First-principles data

We ran r2SCAN+U on MoO4Y (space group C2/c) and found that its C46 is -4.9 GPa. When La2SnSb4 (space group P-4m2) is calculated with r2SCAN+rVV10, the reflectivity (450 nm) is 48 %, the reflectivity (550 nm) is 43 %, the reflectivity (633 nm) is 41 % and the reflectivity (650 nm) is 42 %. When Zn3Po2Se (space group Cc) is calculated with r2SCAN+rVV10, the hull distance is 23 meV per atom, the crystal binding energy relative to isolated atoms is 2.54 eV per atom, the ρ_calc is 6.88 g/cm3 and the formation enthalpy with spin-orbit coupling is -0.364 eV per atom. When Al2CrCuIr2Zr2 (space group P-4m2) is calculated with DFT (r2SCAN), the density of states at the Fermi level is 0.22 per eV per atom. When Rb3Re2NCl10 (space group I4/mmm) is calculated with r2SCAN+rVV10, the heat of formation is -1.48 eV per atom. We ran r2SCAN+rVV10 on Cl7Cs3Pa (space group Cm) and found that its heat of formation is -2.35 eV per atom. We ran DFT (r2SCAN) on Na5EuNbP4 (space group Cc) and found that its me* is 0.86 m0. When Ga4Se7Si (space group Pc) is calculated with r2SCAN+rVV10, the conduction-band effective mass along a is 0.21 m0, the electron effective mass along b is 0.25 m0 and the out-of-plane (⊥ ab) electron effective mass m* is 0.96 m0. When Zr4In (space group Imma) is calculated with DFT (r2SCAN), the bulk modulus K is 96 GPa. We ran DFT (r2SCAN) on Ag2Au6Si (space group P-62m) and found that its minimum Au–Si interatomic distance is 2.58 Å and its minimum Ag–Au interatomic distance is 2.83 Å. We ran DFT (r2SCAN) on AlCu (space group P4/mmm) and found that its absorption cross section per unit volume of a small sphere in water from 400 to 700 nm is 8.3 μm²/μm³ and its absorption cross section per unit volume of a small sphere in water from 700 to 1350 nm is 2.5 μm²/μm³. When Fe5V (space group P4/mmm) is calculated with DFT (r2SCAN), the shear modulus is 82.0 GPa, the Young's modulus of elasticity is 209 GPa, the transverse contraction ratio is 0.28, the ρ_calc is 7.65 g/cm3, the B is 156 GPa and the universal anisotropy factor AU is 0.28.